sodium zinc arsenate in I4̄, ε = +2% along [100], all other strain components zero by SevenNet-l3i5 (machine-learned potential) -> total energy per atom referenced to zero strain 1.241 meV atom⁻¹, uniaxial stress (tension positive) 1.295 GPa
Zn₃S₂Te in I4̄m2, uniaxially strained by -1% along [001] by r2SCAN -> total energy per atom referenced to zero strain 0.352 meV atom⁻¹, uniaxial stress (tension positive) -0.415 GPa
omega-titanium, ε = +2.4% along [11̄00], all other strain components zero by GFN1-xTB (tight binding) -> total energy per atom referenced to zero strain 9.579 meV atom⁻¹, uniaxial stress (tension positive) 4.916 GPa
ordered Cd₀.₂₅Zn₀.₇₅Se₀.₅Te₀.₅ in Pm, (010) biaxial strain, ε = -1.2% by PBEsol -> total energy per atom referenced to zero strain 2.319 meV atom⁻¹, average of the two in-plane principal stresses (tension taken as positive) -1.171 GPa
CaC2N2Se2 in C2/c, +1.2% uniaxial strain along [010] by r²SCAN+D3(BJ) -> total energy per atom referenced to zero strain 0.322 meV atom⁻¹, uniaxial stress (tension positive) 0.473 GPa
AlBN₂ in P4̄m2, (110) biaxial strain, ε = +1.5% by LDA -> total energy per atom referenced to zero strain 5.162 meV atom⁻¹, average of the two in-plane principal stresses (tension taken as positive) 6.859 GPa
Zr2Fe2Al in Immm, +3% uniaxial strain along [100] by EAM (force field) -> total energy per atom referenced to zero strain 3.544 meV atom⁻¹, uniaxial stress (tension positive) 2.390 GPa
LuZrTi₂P₂ in I4mm, (001) biaxial strain, ε = -1.5% by MACE-MPA-0 (machine-learned potential) -> total energy per atom referenced to zero strain 6.985 meV atom⁻¹, average of the two in-plane principal stresses (tension taken as positive) -4.423 GPa
KNa₂P in Pmmn, (001) biaxial strain, ε = +1.5% by PET-OMAD-S (machine-learned potential) -> total energy per atom referenced to zero strain 1.286 meV atom⁻¹, average of the two in-plane principal stresses (tension taken as positive) 0.501 GPa
scheelite lutetium orthovanadate, (110) biaxial strain, ε = -0.5% by r2SCAN -> total energy per atom referenced to zero strain 0.433 meV atom⁻¹, average of the two in-plane principal stresses (tension taken as positive) -1.218 GPa
Ba₂HfSe₄ in I4/mmm, (001) biaxial strain, ε = +1% by PBEsol+D3(BJ) -> total energy per atom referenced to zero strain 2.386 meV atom⁻¹, average of the two in-plane principal stresses (tension taken as positive) 1.270 GPa
Si₃CSn₂ in Imm2, (100) biaxial strain, ε = +1.5% by PET-OMAD-S (machine-learned potential) -> total energy per atom referenced to zero strain 3.828 meV atom⁻¹, average of the two in-plane principal stresses (tension taken as positive) 1.938 GPa
wurtzite BP in P63mc, +1.5% biaxial strain in the (10-10) plane by PBEsol -> total energy per atom referenced to zero strain 7.103 meV atom⁻¹, average of the two in-plane principal stresses (tension taken as positive) 6.446 GPa
CsK2Rb2F5 in C2/m, -1% uniaxial strain along [001] by PET-OMat-S (machine-learned potential) -> total energy per atom referenced to zero strain 0.230 meV atom⁻¹, uniaxial stress (tension positive) -0.302 GPa
ScIr₂Ga in Fm3̄m, (110) biaxial strain, ε = -2% by SevenNet-l3i5 (machine-learned potential) -> total energy per atom referenced to zero strain 10.87 meV atom⁻¹, average of the two in-plane principal stresses (tension taken as positive) -5.919 GPa
ordered InSe₀.₇₅S₀.₂₅ in R3m, ε = +1% along [112̄0], all other strain components zero by rVV10 -> total energy per atom referenced to zero strain 0.574 meV atom⁻¹, uniaxial stress (tension positive) 0.613 GPa
B₃N₂P in Imm2, (100) biaxial strain, ε = +3.6% by BLYP -> total energy per atom referenced to zero strain 40.07 meV atom⁻¹, average of the two in-plane principal stresses (tension taken as positive) 20.42 GPa
V4FeW3 in Im-3m, +5.4% shear strain between [110] and [001] by PET-OMAD-S (machine-learned potential) -> total energy per atom referenced to zero strain 9.267 meV atom⁻¹, σ_shear 4.122 GPa
MgCaO₂ in R3̄m, -2.4% equibiaxial strain in (0001), other strain components zero by PBEsol -> total energy per atom referenced to zero strain 13.90 meV atom⁻¹, average of the two in-plane principal stresses (tension taken as positive) -8.552 GPa
ZnHgTe2 in P3m1, -3% biaxial strain in the (11-20) plane by PBEsol -> total energy per atom referenced to zero strain 12.33 meV atom⁻¹, average of the two in-plane principal stresses (tension taken as positive) -2.000 GPa
ErAuCu4 in F-43m, +2.4% biaxial strain in the (001) plane by CHGNet 0.3.0 (machine-learned potential) -> total energy per atom referenced to zero strain 4.985 meV atom⁻¹, average of the two in-plane principal stresses (tension taken as positive) 2.057 GPa
BNbO₄ in F4̄3m, (001) biaxial strain, ε = +1% by r²SCAN+D3(BJ) -> total energy per atom referenced to zero strain 1.351 meV atom⁻¹, average of the two in-plane principal stresses (tension taken as positive) 1.190 GPa
MgB₂C₂ in Pnnm, under +1.8% shear between [010] and [001] by LDA -> total energy per atom referenced to zero strain 0.610 meV atom⁻¹, σ_shear 1.229 GPa
Zr₃GeO₈ in I4̄2m, (110) biaxial strain, ε = +2% by r2SCAN -> total energy per atom referenced to zero strain 9.229 meV atom⁻¹, average of the two in-plane principal stresses (tension taken as positive) 6.438 GPa